| crystal | space group | functional | volume [Å³/atom] |
|---|---|---|---|
| Hf2ZnN | P63/mmc | AM05 | 15.2 |